| Compound | Case | Method | Remark | Tail tilt angle θ from the surface normal [deg] |
|---|---|---|---|---|
| bare (111)-oriented platinum surface | ordered monolayer of the phosphonic acid C10H6F17O3P (R-PO(OH)2 → RPO3* + H2, R = 1H,1H,2H,2H-perfluorodecyl), 3 molecules per nm², 1 per cell | rev-vdW-DF2 | this kind of calculation missed its lab check; such tilts were far too large | 46 |